{"formula": "interstitial H near the interface of SiO2 on Si(001)", "case": "0.5 Å into the Si from interface 1, bonded to 2 Si at charge +1, bonded to 1 Si at charge -1", "xc": "TASK", "remark": "one site in one model; shallow levels aren't counted; its depth differs with its charge", "stable charge state at the Si VBM [e]": 1, "equilibrium defect charge for the Fermi level at E_C of Si [e]": -1}
{"formula": "N_Si near the Si3N4/Si(001) interface", "case": "z = 9.0 Å into Si, with z = 0 at interface 2", "xc": "TASK", "remark": "one site in one model; shallow levels aren't counted", "stable charge state at the Si VBM [e]": 0.00, "equilibrium defect charge for the Fermi level at E_C of Si [e]": -1}
{"formula": "Pt on Si's site near the interface of Si4O5N2 on Si(001)", "case": "3.4 Å into the Si from interface 1", "xc": "HISS", "remark": "one site in one model; shallow levels aren't counted", "stable charge state at the Si VBM [e]": 1, "equilibrium defect charge for the Fermi level at E_C of Si [e]": -1}